Calculated properties

MoOCl3 adsorbed on Mo(110) already carrying 3.6 C2H5 adsorbates per square nanometre, 1.12 nm² cell by rev-vdW-DF2 (remark: it may split as it lands) -> d_min(Mo_ads-Mo_surf) 2.43 Å, minimum adsorbate–surface Cl–Mo distance 2.60 Å, minimum adsorbate–surface O–Mo distance 2.07 Å, largest Mo-Cl bond length inside the adsorbate 2.53 Å, Mo-O bond length of the adsorbed species 2.14 Å